LDA run on ScNi in Pm-3m, at 8 GPa finished: mean density of states in a window of roughly ±0.2 eV centred on E_F = 0.593 states/eV per atom, mean carrier speed at the Fermi energy = 6.440 10⁵ m/s
r²SCAN run on L10 PdCd finished: mean density of states in a window of roughly ±0.2 eV centred on E_F = 0.242 states/eV per atom, mean carrier speed at the Fermi energy = 11.38 10⁵ m/s, isotropic shear modulus μ (Hill approximation) = 41.78 GPa, Young's modulus E in the Hill approximation = 113.2 GPa, elastic tensor component C11 = 175.6 GPa, elastic tensor component C12 = 89.75 GPa
r²SCAN run on trinickel silicide in Pm-3m (remark: doubtful: the average over energy may be far from the value at the Fermi level itself, and can even change the other way) finished: mean density of states in a window of roughly ±0.2 eV centred on E_F = 0.543 states/eV per atom, mean carrier speed at the Fermi energy = 1.593 10⁵ m/s
r²SCAN run on B1 titanium monocarbide finished: mean density of states in a window of roughly ±0.2 eV centred on E_F = 0.129 states/eV per atom, isotropically averaged Drude plasma energy = 3.832 eV, direction-averaged resistivity scaling figure of merit (ρ_0λ) = 23.18 10⁻¹⁶ Ω m²
GGA-PBEsol run on cubic scandium mononitride finished: mean density of states in a window of roughly ±0.2 eV centred on E_F = 0.031 states/eV per atom, isotropic shear modulus μ (Hill approximation) = 166.3 GPa, Young's modulus E in the Hill approximation = 396.4 GPa, elastic tensor component C11 = 429.4 GPa, elastic tensor component C12 = 106.4 GPa, elastic tensor component C44 = 169.7 GPa
GGA-PBEsol run on TiPdSi in P4/nmm finished: mean density of states in a window of roughly ±0.2 eV centred on E_F = 0.727 states/eV per atom, isotropically averaged Drude plasma energy = 5.075 eV, basal-plane Drude plasma energy ħω_p = 5.848 eV, Drude plasma frequency for light polarized along c = 2.980 eV, direction-averaged resistivity scaling figure of merit (ρ_0λ) = 9.379 10⁻¹⁶ Ω m², ρ_0λ within the basal plane = 7.288 10⁻¹⁶ Ω m²
PBE+SOC run on LuAl2 in Fd-3m, with the lattice vectors of YAl2 finished: mean density of states in a window of roughly ±0.2 eV centred on E_F = 0.588 states/eV per atom
WC+SOC run on hcp hafnium metal in P63/mmc finished: mean density of states in a window of roughly ±0.2 eV centred on E_F = 0.854 states/eV per atom, mean carrier speed at the Fermi energy = 3.300 10⁵ m/s
r²SCAN run on L12 Pt3Sn in Pm-3m, at 4 GPa finished: mean density of states in a window of roughly ±0.2 eV centred on E_F = 0.272 states/eV per atom, mean carrier speed at the Fermi energy = 3.301 10⁵ m/s
LDA+SOC run on TaNbC in P3m1 finished: mean density of states in a window of roughly ±0.2 eV centred on E_F = 0.332 states/eV per atom, mean carrier speed at the Fermi energy = 2.995 10⁵ m/s
GGA-PBE run on WMoC in P3m1 finished: mean density of states in a window of roughly ±0.2 eV centred on E_F = 0.466 states/eV per atom, mean carrier speed at the Fermi energy = 6.574 10⁵ m/s
GGA-PBEsol run on Pt3Ni2 in P-3m1, with the lattice vectors of Al3Ni2 finished: mean density of states in a window of roughly ±0.2 eV centred on E_F = 1.700 states/eV per atom